Calculated properties

| formula | system | theory | remark | transition level above valence band of Si (+2/0) [eV] | transition level above valence band of Si (+1/0) [eV] |
|---|---|---|---|---|---|
| normally bonded Si-Si pair close to the interface in SiO2-on-Si(001) model 3 | 1.6 Å into the Si from interface 1, at a site bonded to 1 O + 3 Si | HISS | one site in one model; one charge is only metastable; the same calculation in HSE06 missed its lab check | -0.43 | -0.88 |